Calculated properties

C4H4GaI3N2 in P-1, No. 2, -3.6% equibiaxial strain in (010), other strain components zero
functional: HSE06+D3(BJ)
remark: doubtful
conduction-band effective mass: 4.11 m_e

Rb3PoF in Pm-3m, No. 221
functional: HSE06
conduction-band effective mass: 0.22 m_e

AgRhGeS4 in Imma
functional: PBEsol
conduction-band effective mass: 0.43 m_e

tetragonal AgGaS2, +1.6% equibiaxial strain in (110), other strain components zero
functional: PBEsol
conduction-band effective mass: 0.13 m_e

Li6PO5Br in F-43m, +1% biaxial strain in the (001) plane
functional: PBEsol
conduction-band effective mass: 0.54 m_e

CaWSe4 in I41/a, No. 88
functional: LMBJ
conduction-band effective mass: 0.90 m_e

ordered SrS0.25Se0.75 in P4/mmm, No. 123
functional: PBEsol
remark: doubtful
conduction-band effective mass: 0.37 m_e

HI3 in P21/m, No. 11
functional: rev-vdW-DF2
remark: doubtful
conduction-band effective mass: 0.48 m_e

ordered Al1.5Ga0.5Se3 in Cm, No. 8, -1.5% (001) biaxial strain
functional: MGGAC
conduction-band effective mass: 0.44 m_e

Ba2AgSbO6 in I4/m, No. 87, +2.4% [001] uniaxial strain
functional: revTPSS
remark: doubtful
conduction-band effective mass: 2.04 m_e

Pb2Hg6Se4Te3S in Fmm2
functional: r2SCAN
conduction-band effective mass: 0.21 m_e

C8H9NSe in P-1, No. 2, -0.75% (001) biaxial strain
functional: r²SCAN+D3(BJ)
conduction-band effective mass: 1.66 m_e

ordered WS1.5Se0.5 in Cm, No. 8
functional: rev-vdW-DF2
remark: doubtful
conduction-band effective mass: 0.53 m_e

C5H5Cl3Hf in P21/m, No. 11, at 1.5 GPa
functional: r²SCAN+D3(BJ)
conduction-band effective mass: 1.74 m_e

CO2 in Pa-3, at 0.5 GPa
functional: HSEsol
conduction-band effective mass: 0.70 m_e

CsScS2 in P63/mmc, at 0.5 GPa
functional: r2SCAN
conduction-band effective mass: 0.57 m_e

Al5Sb3Te3 in Pmm2, No. 25
functional: r2SCAN
conduction-band effective mass: 0.21 m_e

Sr2Ca2Sb2Se in I4/mmm, No. 139, in the Ba2Ca2Sb2Se lattice
functional: TASK
conduction-band effective mass: 0.58 m_e

WSSe in Pm, No. 6, +2.25% [001] uniaxial strain
functional: GFN1-xTB (tight binding)
remark: doubtful: it relaxed to a cell whose proportions differ from the given one's by over 8%
conduction-band effective mass: 0.78 m_e

SrSbAsO6 in P-31m, No. 162
functional: r2SCAN
conduction-band effective mass: 0.53 m_e

SiC2N4 in Pn-3m, No. 224, +3% equibiaxial strain in (001), other strain components zero
functional: r2SCAN
conduction-band effective mass: 1.15 m_e

Cd4MgS4Te in Imm2
functional: PBEsol
conduction-band effective mass: 0.12 m_e

RbKSrCr2O8 in R3m, No. 160, +4.5% (0001) biaxial strain
functional: r2SCAN
conduction-band effective mass: 3.15 m_e

CH4N2Se in Pmc21, No. 26, [100], [001] shear strain component = +5.4%
functional: LDA
conduction-band effective mass: 1.62 m_e